compound, system, method, remark, s contribution to the local spin moment in the PAW sphere [electrons], p component of the local spin magnetization in the PAW sphere [electrons], d spin density integrated over the atom's PAW sphere [electrons]
melt-quenched amorphous InGaZnO4 (quench rate 3 K/ps), "In atom (neighbours O at 2.07, 2.10, 2.14, 2.19 and 2.27 Å; nearest metal Zn at 3.02 Å; 4.21 Å from the defect) at an O vacancy (charge +1; the missing O was bonded to 1 In, 1 Ga and 1 Zn; nearest metals In at 1.8 Å, Ga at 2.2 Å, Zn at 2.2 Å, Zn at 2.8 Å and Ga at 3.0 Å)", r2SCAN meta-GGA, a learned potential made the glass; it may ionize in a larger cell; this form is never the stable one in HSE06, 0.005, 0.001, 0.000